DFT results

| compound | space group | case | theory | remark | result | observed |
|---|---|---|---|---|---|---|
| Hf2TcAl | P4/mmm | - | r2SCAN meta-GGA | - | bulk elastic modulus 154 GPa | - |
| Ag2SiO3 | P212121 | - | r2SCAN meta-GGA | - | net magnetization 0.00 μ_B/atom | - |
| Ni3GeH | Pm-3m | - | r2SCAN+rVV10 | the magnetic order is undecided | net magnetization 0.03 μ_B/atom | - |
| tetragonal HfSn$_{2}$O$_{4}$ | P4$_{2}$/mbc | - | r2SCAN+rVV10 | - | V/N 16.9 Å³/atom | - |
| hexagonal antiperovskite Ba$_{3}$BiN | - | - | r2SCAN meta-GGA | - | theoretical density 6.13 g/cm^3; energy relative to competing phases -136 meV per atom; cohesive energy E$_{c}$ 3.68 eV/atom | - |
| rhombohedral In$_{3}$GaO$_{6}$ | R-3 | - | r2SCAN meta-GGA | - | electronic part of the relative permittivity at the r²SCAN level 4.23 | - |
| hexagonal BaPd$_{4}$Ga$_{6}$ | P-6m2 | (0001)-oriented surface | r2SCAN meta-GGA | - | surface energy σ 0.94 J m-2 | - |
| Zr2Se | Pnnm | (110) surface | r2SCAN meta-GGA | - | surface energy σ 1.38 J m-2 | - |
| orthorhombic ThGe$_{2}$ | Cmcm | (001)-oriented surface | r2SCAN meta-GGA | - | surface energy σ 1.00 J m-2 | - |
| CdI2-type SiS$_{2}$ | - | - | full matrix elements in PBEsol, on HSE06's bands | - | mobility of holes computed using the full matrix elements 33 cm²/Vs | - |
| N | P42/mnm | - | rev-vdW-DF2 | - | net magnetization 0.00 μ_B/atom | - |
| cubic CaZn$_{3}$Ti$_{4}$O$_{12}$ | Im-3 | - | r2SCAN+U | - | theoretical density 4.99 g/cm^3; energy relative to competing phases 45 meV per atom | - |
| LaBi | Fm-3m | - | r2SCAN meta-GGA | - | formation energy from the elements -1.31 eV/atom | formation enthalpy = -53 kcal/mol (NaCl type) |
| hexagonal antiperovskite Ba$_{3}$SbN | - | - | r2SCAN+rVV10 | - | V/N 32.5 Å³/atom | - |
| Mg2CdTe3 | Cc | - | HSEsol, of the electrons alone, at long wavelengths | - | optical birefringence 0.005; refractive index 2.366 | - |
| rhombohedral NiGeO$_{3}$ | R-3 | (0001)-oriented surface | r2SCAN meta-GGA | - | surface energy σ 1.01 J m-2 | - |